| Formula | Case | Method | Remark | Band position (harmonic approximation) [cm⁻¹] |
|---|---|---|---|---|
| α-cristobalite SiO₂(101) with a single-silanol density of 4.9 nm⁻² | band of the antisymmetric C-H stretch of CH2 bonded to C and N (one mode per cell) at the reacting site after the step O-H* + SiMe3(NEt2) → O-SiMe2(NEt2)* + CH4, computational cell 1.6 nm² in area | PBEsol | such values missed their lab check in r2SCAN+rVV10; the product may have lower forms | 2994 |